Calculated properties

Q: What does PBEsol ΔSCF on r2SCAN+rVV10 geometries give for a Nb atom (in Cl4Nb; bonded to 4 Cl, and to 2 O of the surface) of reacted NbCl5 (split into Cl4Nb (on Hf and O) and Cl (on Hf)) on bare monoclinic HfO2(-111) (coverage 0.76 per nm²) (remark: not checked against measurements; other products may be lower; less sure, as electrons probably drifted into a level that the hole pulls down; less sure for a transition metal in a compound)?
A: The core-level Nb 3d5/2 binding-energy shift (relative to Nb bonded to 5 Cl in gaseous NbCl5) is -1.96 eV.